First-principles data

Crystal  Space group  Case  Theory  Remark  Result
Ru<sub>3</sub>CuO<sub>12</sub>  #161  -  r2SCAN+U  the magnetic order is undecided  magnetic moment per atom 0.1 μB per atom
ScCsO<sub>2</sub>  #194  -  r2SCAN+rVV10  -  calculated VBM–CBM gap 2.9 eV
ScMgLiTeO<sub>6</sub>  #1  pair: Mg Sc  a learned potential  -  ML-potential energy change for the most favourable interchange of two atoms (ML-relaxed cells, not DFT-relaxed) 0.10 eV; MLIP energy of the most stable alternative ordering relative to the crystal (smallest cells, or any cell if clearly below the crystal, relaxed with the MLIP but not DFT) 1 meV/atom
NaNbN2  Pna21  interstitial He  r2SCAN  -  single-atom helium binding energy in the host -0.64 eV; excess volume of the cell with one added He atom over the pristine cell 4.7 Å3; net cell magnetic moment change ΔM for one added He atom 0.00 μB
InFeLa<sub>2</sub>O<sub>6</sub>  #14  -  HSE06  -  calculated VBM–CBM gap 3.5 eV
Co<sub>24</sub>Mn<sub>5</sub>  #217  -  r2SCAN  -  magnetic moment per atom 2.1 μB per atom
Ba6PdGe14Si9O54  P3  -  r2SCAN  -  mass per unit volume 4.43 g/cm³; energy relative to competing phases 19 meV/atom; crystal binding energy relative to isolated atoms 5.55 eV atom⁻¹
V<sub>2</sub>PaSi<sub>2</sub>C  #139  -  r2SCAN  -  mass per unit volume 7.31 g/cm³; energy relative to competing phases 336 meV/atom; crystal binding energy relative to isolated atoms 5.79 eV atom⁻¹; DOS at the Fermi level 0.51 per eV per atom
Ti<sub>4</sub>ON<sub>3</sub>  #166  -  r2SCAN  -  magnetic moment per atom 0.0 μB per atom
Zr<sub>2</sub>Sc<sub>3</sub>CsN<sub>6</sub>  #194  -  r2SCAN  -  formation enthalpy -1.8 eV atom⁻¹
Au<sub>3</sub>Ba<sub>2</sub>Cs  #63  -  r2SCAN  -  magnetic moment per atom 0.0 μB per atom
Zn<sub>3</sub>HgTeSe<sub>3</sub>  #160  -  r2SCAN+rVV10  -  magnetic moment per atom 0.0 μB per atom